Simulation summary

compound; space group; case; method; remark; result
vacancy-compensated Ca-doped Pca2₁ HfO2, Ca on 6.25% of cation sites and vacancies on 3.12% of O sites; -; (001) layer under equibiaxial strain of -2%, one Hf30Ca2O62 special quasi-random cell, domain-wall-free switching with interchange of spacer and polar sublayers; PBEsol; not checked against measurements; "polarization reversal barrier 72.4 meV per formula unit; energy of the polarization-reversed state with respect to the starting state, for a fixed dopant arrangement 54.7 meV per formula unit; half of the polarisation reversal 2P_s along the c-axis 52.2 μC/cm2"
wurtzite AlN; -; gold-for-aluminum substitution, net magnetization 2 μB (q = +2), 3 μB (q = +1); DD-r²SCAN; -; "transition level ε(2+/+) measured from the VBM 0.35 eV; transition level ε(2+/+) measured down from the CBM 6.30 eV"
Cu(111)/bcc Ta(110) CSL heterointerface containing Na; -; 1 solute per 0.78 nm², 14:10 surface unit cell match, twist angle 10.2°, Ta strain 3.1% and -2.7%; RPBE; "the same calculation in r2SCAN missed its lab check; an idealized interface, with no sites tried inside the Ta; the conductor would break within itself first"; free-surface minus interface segregation energy per solute atom (Rice-Wang, negative = embrittling), with the solute on the Ta fracture surface -1.95 eV
AlH2(acetylacetonato) adsorbate on Al/Ru-terminated RuAl(110); -; acac: acetylacetonate; rev-vdW-DF2; -; "smallest bond length between Al of the adsorbate and Ru of the surface 2.46 Å; shortest Al-Al bond length at the adsorbate/surface interface 2.93 Å; smallest bond length between H of the adsorbate and Ru of the surface 1.67 Å; maximum C–C bond distance in the adsorbate 1.50 Å; r(Al–O) within the adsorbate 1.84 Å; r(C–O) within the adsorbate 1.29 Å"
hexagonal La2O3; P-3m1; F on O's site next to Zr on La's site, charge +1, spin 1/2, on the O site with 6 La at a mean 2.73 Å, about C1 symmetry, nucleus: La with 6 O at 2.32 to 2.66 Å and 1 F at 2.76 Å, 4.08 Å from the atom with the most spin; r²SCAN on HSE06 geometries; "hardly checked against measurements for such a metal; the isotropic part lacks core polarization"; "isotropic hyperfine constant a_iso of ¹³⁹La 11.4 MHz; anisotropic ¹³⁹La hyperfine coupling constant b (A∥ = a + 2b) 0.81 MHz"
ZrSi2; Cmcm, #63; phosphorus trapped by the silicon vacancy, lowest in energy of the symmetry-distinct Si sites, P coordination: 2 Si + 6 Zr, incl. vacancy formation relative to elemental Si, PH3 reacting to give trapped P and free H2; r2SCAN; not checked against measurements; "heat of solution without zero-point correction -0.08 eV; E_sol (with ZPE) -0.27 eV"
an O vacancy near the interface of HfSiO4 on Si(001); -; 2.7 Å into the amorphous HfSiO4 from interface 1, the upper (001) face of Si against HfSiO4, at a site bonded to 2 Hf + 1 Si; HSE06; "one site in one model; this method missed its lab check"; isotropic 177Hf hyperfine splitting constant of the atom bearing the most spin density, in the +1 charge state 302.5 MHz
reaction Rh(Me-amd)(CO)2* → Rh(CH3NC(CH3)NCH2)(CO)2* + H* on Rh(111) precovered with 5.1 C2H5 per nm²; -; 1.57 nm² cell, Me-amd: N,N'-dimethylacetamidinate; harmonic transition-state theory on RPBE//rev-vdW-DF2; "a ligand is bound by another atom than usual; may be too fast, as any rise to the separated fragments isn't counted; the reactant is unbound in this method, so this means little"; "log10 of the forward rate constant in s⁻¹ at 200 °C -1.5; log10 of the forward rate constant in s⁻¹ at 300 °C 0.9; log10 of the forward rate constant in s⁻¹ at 400 °C 2.7"